Computed values

When the band of the twist of CH2 bonded to C and two Ru (one mode per cell) at the reacting site after the step Et* → CH2=CH2* + H* (earlier: Et is adsorbed alone) on bare Ru(0001) surface (simulation cell of 1.0 nm²) is calculated with PBEsol (remark: such values missed their lab check in r2SCAN+rVV10; the product may have lower forms), the harmonic wavenumber is 806 cm-1.
We ran r²SCAN+rVV10 on the band of the Si-O stretch of OH bonded to Si (mixed with the bend of OH bonded to Si; motion of the slab's own bonds; the lower in wavenumber of 2 such; 2 modes per cell) at the reacting site before the step O-MoOCl3* + NH3 → O-MoOCl2(NH2)* + HCl (earlier: MoOCl4 binds at O-H and loses Cl as HCl) on OH-terminated α-cristobalite SiO2(101) with 4.9 single Si-OH groups per nm² (simulation cell of 1.6 nm²) (remark: such values missed their lab check in r2SCAN+rVV10; less sure, as it couples to atoms that were held) and found that its harmonic wavenumber (intensity-weighted mean) is 888 cm-1.
When B on Al's site next to Si on Al's site in wurtzite AlN (P63mc) (charge 0, C1 symmetry, local vibrational mode: the 3rd highest of 3, mostly of atoms other than the defect's B and Si, in a phonon gap) is calculated with PBEsol at r²SCAN's lattice (remark: its lab check passed, but had no case like this), the harmonic wavenumber is 593 cm-1.
We ran r²SCAN+rVV10 on the band of the antisymmetric W-F stretch of F bonded to Mo and W (mixed with the Mo-F stretch of F bonded to Mo and W; one mode per cell) at the reacting site after the step WF4* → WF3* + F* (earlier: WF6 dissociates at its bond to F, then the fragment gives F to the face) on bare Mo(110) surface (simulation cell of 1.1 nm²) (remark: such values missed their lab check in r2SCAN+rVV10; the product may have lower forms) and found that its harmonic wavenumber is 495 cm-1.
When Al on Zr's site next to C on O's site in monoclinic ZrO2 (P21/c) (charge +1, at a 3-fold site of O, C1 symmetry, local vibrational mode: the only one, an asymmetric O-C-Al stretch) is calculated with RPBE at r²SCAN's lattice (remark: its lab check passed, but had no case like this), the harmonic wavenumber is 969 cm-1.
We ran r²SCAN+rVV10 on the band of the symmetric C-H stretch of CH3 bonded to C (one mode per cell) at the reacting site after the step O-H* + AlEt3 → O-AlEt2* + C2H6 on hydroxylated monoclinic HfO2(-111) with terminal and bridging OH densities of 2.3 and 2.3 nm⁻² respectively (simulation cell of 1.3 nm²) (remark: such values missed their lab check in r2SCAN+rVV10; the product may have lower forms) and found that its harmonic wavenumber is 2969 cm-1, its anharmonic wavenumber (Morse estimate) is 2836 cm-1 and its harmonic wavenumber with D in place of H is 2135 cm-1.
We ran r²SCAN+rVV10 on the band of the twist of SiH2 bonded to two Si (mixed with the rock of SiH3 bonded to Si; one mode per cell) at the reacting site after the step Si2H6(g) → Si2H5* + H* (at two neighbouring top atoms (bare Si and bare Si)) on otherwise H-terminated Si(111) (simulation cell of 1.2 nm²) (remark: the product may have lower forms) and found that its harmonic wavenumber is 690 cm-1 and its harmonic wavenumber with D in place of H is 504 cm-1.
We ran PBEsol at r²SCAN's lattice on the H_i–O_i complex in hexagonal La2O3 (P-3m1) (charge -1, at a 6-fold site of O, C2h symmetry, local vibrational mode: the highest of 5, a bend or wag of H across its bonds to O and O) (remark: the structure may be metastable in r2SCAN) and found that its harmonic wavenumber (70-site cell, one k-point) is 1239 cm-1.
When the C_Ge–Ga_Ge complex in diamond-cubic Ge (Fd-3m) (at the measured lattice, charge -1, C3v symmetry, local vibrational mode: the highest of 2, 2-fold degenerate) is calculated with RPBE, the harmonic wavenumber (64-site cell, one k-point) is 537 cm-1.
We ran r2SCAN on the Vac_S–H_i complex in cubic ZnS (charge -1, C2v symmetry, local vibrational mode: the 2nd highest of 3, a bend or wag of H across its bonds to Zn and Zn) (remark: the cell may be too small) and found that its harmonic wavenumber is 667 cm-1, its harmonic wavenumber (64-site cell, one k-point) is 659 cm-1 and its harmonic wavenumber (D in place of the defect's H) is 478 cm-1.
When a gain peak (mostly the O-H stretch of hydrogen-bonded OH bonded to two Zn) in the infrared difference spectrum (after less before, reacting groups only, field normal to the surface, 20 cm-1 line width) of the step O-H* + Si(OEt)4 → O-Si(OEt)3* + EtOH on amorphous InGaZnO4 with a surface OH density of 6.9 nm⁻² (simulation cell of 1.2 nm²) is calculated with r²SCAN+rVV10 (remark: such values missed their lab check in r2SCAN+rVV10; one small patch, and a learned potential made the glass; the product may have lower forms), the harmonic wavenumber is 3567 cm-1.
We ran r²SCAN+rVV10 on a loss peak (mostly the bend of NH bonded to two Si) in the infrared difference spectrum (after less before, reacting groups only, field normal to the surface, 20 cm-1 line width) of the step N-H* + HfI4 → N-HfI3* + HI on β-Si3N4(0001) with 6.0 NH2/nm² and 6.0 NH/nm² (simulation cell of 1.5 nm²) (remark: such values missed their lab check in r2SCAN+rVV10; the product may have lower forms) and found that its harmonic wavenumber is 1232 cm-1.
We ran r²SCAN+rVV10 on the band of the antisymmetric deformation of CH3 bonded to Si (6 modes per cell) at the reacting site after the step C-H* + SiMe3(NMe2) → C-SiMe3* + HNMe2 on diamond(111) with one C–H bond at each surface C atom (simulation cell of 0.9 nm²) (remark: the product may have lower forms) and found that its harmonic wavenumber (as seen by a field normal to the surface) is 1470 cm-1 and its harmonic wavenumber (as seen by a field parallel to the surface) is 1450 cm-1.
We ran r2SCAN on the Ge_Ga–F_i complex in wurtzite GaN (charge 0, Cs symmetry, local vibrational mode: the 3rd highest of 8 found about its light atoms, mostly of atoms other than the defect's F) (remark: further local modes may be missing) and found that its harmonic wavenumber is 791 cm-1.
We ran PBEsol on the band of the symmetric Mo-O stretch of O bonded to Al and Mo (one mode per cell) at the reacting site after the step MoO2Cl2 → MoO2Cl* + Cl* on bare Al(111) surface (simulation cell of 1.1 nm²) (remark: such values missed their lab check in r2SCAN+rVV10; the product may have lower forms) and found that its harmonic wavenumber is 684 cm-1.
We ran rev-vdW-DF2 on the band of the antisymmetric deformation of CH3 bonded to N (mixed with the umbrella of CH3 bonded to N; the lower in wavenumber of 2 such; one mode per cell) at the reacting site after the step Hf(NMe2)4 → Hf(NMe2)3* + NMe2* on bare Ir(111) surface (simulation cell of 1.0 nm²) (remark: such values missed their lab check in r2SCAN+rVV10; the product may have lower forms) and found that its harmonic wavenumber is 1350 cm-1.
We ran PBEsol on the band of the O-H stretch of hydrogen-bonded OH bonded to three Al (one mode per cell) at the reacting site after the step O-SiMe3* + Al2Me6 → O-Al2Me5* + SiMe4 (earlier: SiMe3(NMe2) binds at O-H and loses NMe2 as HNMe2) on hydroxylated α-Al2O3(0001) slab bearing 15.3 bridging OH per square nanometer of surface (simulation cell of 1.4 nm²) (remark: such values missed their lab check in r2SCAN+rVV10; the product may have lower forms) and found that its harmonic wavenumber is 2950 cm-1.
We ran RPBE at r²SCAN's lattice on P on Te's site next to interstitial H in ZnTe (F-43m) (charge 0, C3v symmetry, local vibrational mode: the highest of 7 found about its light atoms, mainly a stretch of P-H) (remark: the defect has a further local mode, which wasn't calculated) and found that its harmonic wavenumber (64-site cell, one k-point) is 2223 cm-1.
We ran r²SCAN+rVV10 on the band of the bend of GeH bonded to Ge and two Si (2 modes per cell) at the reacting site before the step O-H* + Hf(NMe2)4 → O-Hf(NMe2)3* + HNMe2 on Si0.5Ge0.5(100) with OH bonded to each dimer's Si and H bonded to its Ge, alternating from side to side along the dimer row (simulation cell of 1.2 nm²) (remark: one random arrangement of the alloy) and found that its harmonic wavenumber (intensity-weighted mean) is 561 cm-1 and its harmonic wavenumber with D in place of H is 400 cm-1.
When Ca on Y's site next to Si on Y's site in cubic Y2O3 (Ia-3) (charge +1, C1 symmetry, local vibrational mode: the 2nd highest of 4, mainly a stretch of O-Si) is calculated with HSE06 at r²SCAN's lattice (remark: its lab check passed, but had no case like this), the harmonic wavenumber is 789 cm-1.
We ran rev-vdW-DF2 on the band of the rock of CH3 bonded to Si (the 2nd highest in wavenumber of 4 such; 2 modes per cell) at the reacting site after the step SiMe3(NMe2) → SiMe3* + NMe2* on InP(110), clean surface (simulation cell of 1.5 nm²) (remark: the product may have lower forms) and found that its harmonic wavenumber (intensity-weighted mean) is 824 cm-1.